Calculated properties

| formula | symmetry | system | method | remark | result |
|---|---|---|---|---|---|
| orthorhombic MgO3V | Cmcm, orthorhombic | vanadium-site Zn (Zn_{V}), doped with 12.5% zinc | DD-r2SCANH | - | theoretical ε(lowest unoccupied) − ε(highest occupied) 2.451 eV; net spin magnetisation per cell 5 μ_B; largest atomic spin magnetic moment 0.810 μ_B |
| Ta3VN4 | P-6m2 | neutral Ta vacancy (site 2 of 2), 32-atom cell | r2SCAN meta-GGA | - | theoretical ε(lowest unoccupied) − ε(highest occupied) 0.000 eV |
| rhombohedral Ga8P5Sb3 | R3, rhombohedral | neutral P on the Ga site (PGa) (next to 2 P and 2 Sb), 32-atom supercell | HSEsol | - | theoretical ε(lowest unoccupied) − ε(highest occupied) 0.076 eV |
| triclinic AgCr2H4O10Sc | P-1, triclinic | Cr-site vanadium, 1 of 6 replaced | DSH | - | theoretical ε(lowest unoccupied) − ε(highest occupied) 2.845 eV; net spin magnetisation per cell 1 μ_B; largest atomic spin magnetic moment 0.611 μ_B |
| GaS | R-3m | V substituting for S, 12.5% V | rVV10 | - | theoretical ε(lowest unoccupied) − ε(highest occupied) 0.000 eV |
| monoclinic Al8CdMn3Si | Cm, monoclinic | middle pair | HSE06 hybrid DFT | doubtful: the moment doesn't fit the electron count, so bands are partly filled on this k-mesh | theoretical ε(lowest unoccupied) − ε(highest occupied) 0.000 eV; net spin magnetisation per cell 13.12 μ_B; largest atomic spin magnetic moment 3.003 μ_B |
| monoclinic GeLaO5Sc | C2/c, monoclinic | La-site Ba (BaLa), 1 of 4 replaced | DD-r2SCANH | - | theoretical ε(lowest unoccupied) − ε(highest occupied) 4.068 eV; net spin magnetisation per cell 1 μ_B; largest atomic spin magnetic moment 0.736 μ_B |
| rhombohedral Al4AsGa4P7 | R3m, rhombohedral | neutral vacancy on the Ga sublattice (VGa) (site 3 of 4), 48-atom supercell | r2SCAN meta-GGA | - | theoretical ε(lowest unoccupied) − ε(highest occupied) 0.000 eV |
| P2S7 | P-1 | Sb substituting for S (site 3 of 7), 1 in 28 | DFT-LDA | - | theoretical ε(lowest unoccupied) − ε(highest occupied) 0.549 eV |
| rhombohedral AgF6Na2Sc | R3, rhombohedral | neutral vacancy on the Na sublattice (VNa) (site 2 of 2), 30-atom supercell | DD-RSH-CAM | - | theoretical ε(lowest unoccupied) − ε(highest occupied) 5.289 eV; net spin magnetisation per cell 1 μ_B; largest atomic spin magnetic moment 0.810 μ_B |
| triclinic Ca5Ge3O11 | P-1, triclinic | O-site P (PO) (site 4 of 11), 1 of 22 replaced | GW (G0W0 from r2SCAN) | - | theoretical ε(lowest unoccupied) − ε(highest occupied) 2.658 eV |
| tetragonal Pb3SeSnTe3 | P4mm, tetragonal | - | SCAN | - | theoretical ε(lowest unoccupied) − ε(highest occupied) 0.180 eV |
| hexagonal MoSSe3W | P-6m2, hexagonal | neutral Se on the W site (SeW) (next to 6 S), 36-atom supercell | r2SCAN+D3(BJ) | - | theoretical ε(lowest unoccupied) − ε(highest occupied) 0.000 eV |
| hexagonal GST-147 | P-3m1, trigonal | Ge-site Se (SeGe), 1 of 4 replaced | HSE06 hybrid DFT | doubtful: the moment doesn't fit the electron count, so bands are partly filled on this k-mesh | theoretical ε(lowest unoccupied) − ε(highest occupied) 0.000 eV; net spin magnetisation per cell 1 μ_B; largest atomic spin magnetic moment 0.293 μ_B |
| Ti3Ni4Si4 | C2/m | neutral Ti-on-Ni antisite, 33-atom cell | HSE06 hybrid DFT | - | theoretical ε(lowest unoccupied) − ε(highest occupied) 0.000 eV |
| trigonal CsO8S2V | P-3, trigonal | neutral S self-interstitial (S_{i}), 36-atom supercell | PBE0-1/3 | - | theoretical ε(lowest unoccupied) − ε(highest occupied) 4.610 eV; net spin magnetisation per cell 6 μ_B; largest atomic spin magnetic moment 1.677 μ_B |